Simulation summary

When AgZn2AlSe4 in I-42m is calculated with HISS, the computed widest DOS gap near the Fermi level E$_F$ is 2.641 eV and the computed HOMO-LUMO energy gap ΔE$_{HL}$ is 2.641 eV.